First-principles data

| formula | space group | case | method | remark | γ_surf [J/m^2] |
|---|---|---|---|---|---|
| Co2NiSi6 | Immm | (100) surface, 7.5 Å film | DFT-LDA | doubtful: it includes the strain energy of another functional's geometry | 2.01 |
| ScVAl2(110) surface | Pmmm | 9.1 Å film | RPBE | doubtful: it includes the strain energy of another functional's geometry | 1.23 |